Calculated properties

When the Si–Mg complex (Si_C–Mg_C) in diamond (carbon) (charge +1, spin 1/2, about Cs symmetry, nucleus: C with 3 C at 1.52 to 1.53 Å and 1 Si at 1.82 Å, 4.18 Å from the atom with the most spin) is calculated with r2SCAN on HSE06 geometries (remark: probably depends on the cell's size; in a test radical the isotropic part was over 25% off the all-electron value), the isotropic HFCC for ¹³C is 19.8 MHz and the axial component b of the carbon-13 hyperfine tensor (A∥ = a + 2b) is 9.17 MHz.

When the O–Mg complex (O_i–Mg_Si) in 4H-silicon carbide (4H polytype, charge -1, spin 1/2, on the quasi-cubic site of Si, about Cs symmetry, nucleus: C with 1 O at 1.35 Å, 2 Si at 1.81 Å and 1 Mg at 2.34 Å, with the most spin) is calculated with HSE, the isotropic HFCC for ¹³C is 76.3 MHz, the axial component b of the carbon-13 hyperfine tensor (A∥ = a + 2b) is 65.6 MHz, the integrated spin magnetization in the atom's Voronoi volume is 0.650 electrons, the s contribution to the site's PAW-sphere spin magnetisation is 0.022 electrons and the l = 1 component of the spin population in the atom's PAW sphere is 0.349 electrons.